DFT results

With PBEsol, we obtain for orthorhombic BeHg₄STe₄ (Imm2) a lowest zone-centre optic mode frequency (negative when imaginary) of -152.5 cm⁻¹.